DFT results

formula & case & theory & remark & log10 k for the surface reaction of the adsorbed reactant (k in s⁻¹, 400 °C) \\
\hline
OH-terminated α-cristobalite SiO2(101) with 4.9 OH nm⁻² as single silanols & reaction O-AlMe(OiPr)* + NH3 → O-AlMe(NH2)* + iPrOH (co-reactant's ligand exchange; following O-H* + AlMe2(OiPr) → O-AlMe(OiPr)* + CH4; the grafted Al is bonded to one O and one OH of the surface), slab area 1.63 nm² per cell & transition-state theory on HSE06-D3(BJ)//r²SCAN+rVV10 & r2SCAN+rVV10 missed its lab check on barriers & 7.7 \\